A tungsten atom occupying a gallium lattice site in ZnInGaO₄ in R3m, rhombohedral (ordered approximant, net defect charge +3 e) was studied in hybrid DFT (HSE06) (remark: its small supercell probably lowers the symmetry), where its d_W–O (3 nearest O) equals 1.82 Å, its radial force constant kr between W and each of its 3 nearest O neighbours equals 27.1 eV/Å², its d(W–O) for the 4th–5th nearest O atoms equals 1.91 Å and its radial spring constant between tungsten and the 4th to 5th closest oxygen atoms equals 12.5 eV/Å².

CH3I adsorbed on Mo(110) was studied in r²SCAN+rVV10//rev-vdW-DF2 (remark: the same calculation in rev-vdW-DF2 missed its lab check on binding energies), where its adsorption free energy in the harmonic approximation at 200 °C and 10 Pa equals -0.31 eV, its adsorption free energy in the harmonic approximation at 300 °C and 10 Pa equals -0.08 eV and its adsorption free energy in the harmonic approximation at 400 °C and 10 Pa equals 0.14 eV.

Within r²SCAN on HSE06 geometries, a substitutional indium atom adjacent to a substitutional tin atom in diamond cubic Si in Fd3̄m, cubic (charge 0, spin 1/2, about C3v symmetry, nucleus: Sn with 3 Si at 2.52 Å and 1 In at 2.80 Å, part of the defect and with the most spin) (remark: the isotropic part lacks core polarization) is found to have a Fermi contact term of the ¹¹⁹Sn hyperfine interaction of -87.6 MHz and an A_dip(¹¹⁹Sn) (A∥ = A_iso + 2A_dip) of -249 MHz.

Within DFT (PBEsol), polar orthorhombic (Pca21) Hf0.5Zr0.5O2 with Ca on 3.12% of the cation sites and compensating vacancies on 1.56% of the O sites (clamped to the polar phase's (001) plane at -3% biaxial strain, in its own lowest orientation, one quasi-random Zr16Hf15CaO63 cell) (remark: not checked against measurements) is found to have a shortest pseudocubic lattice parameter of 4.888 Å, a middle pseudocubic lattice parameter of 5.088 Å and a longest pseudocubic lattice parameter of 5.307 Å.

Within ωB97M(2)//PBE0-D3(BJ), the gas-phase reaction SeF2 + NH3 → SeF(NH2) + HF (remark: not checked against measurements) is found to have a ΔH_rxn at 298 K of -51.4 kJ/mol.

the Hf(C₂H₅)F₃···Al(C₂H₅)₂F product complex formed by gas-phase ligand exchange between HfF₄ and Al(C₂H₅)₃ (in the singlet electronic state) was studied in PW6B95-D3(BJ)//ωB97X-D3(BJ) (remark: not checked against measurements), where its 298 K enthalpy referenced to the isolated reactants equals -147.2 kJ/mol.

Within ωB97M-V//PBE0-D3(BJ), gaseous PtCl2(tmeda) (tmeda: tetramethylethylenediamine) is found to have a ground-state multiplicity of 1.

Within r²SCAN+rVV10, a slab model of the orthorhombic Pca21 ZrO₂ (101) surface (free-standing, 8 cation layers) (c as the polar axis, uptake of 1 H₂O per surface in a 37 Å² cell) (remark: not checked against measurements; it may have no barrier to the lower form; only metastable) is found to have a mean nearest-neighbor cation–anion distance in cation layer 1 from the polarization's positive face of 2.077 Å, a mean nearest-neighbor cation–anion distance in cation layer 2 from the polarization's positive face of 2.140 Å, a mean nearest-neighbor cation–anion distance in cation layer 3 from the polarization's positive face of 2.143 Å, a mean nearest-neighbor cation–anion distance in cation layer 4 from the polarization's positive face of 2.140 Å, a mean nearest-neighbor cation–anion distance in cation layer 5 from the polarization's positive face of 2.135 Å and a mean nearest-neighbor cation–anion distance in cation layer 6 from the polarization's positive face of 2.140 Å.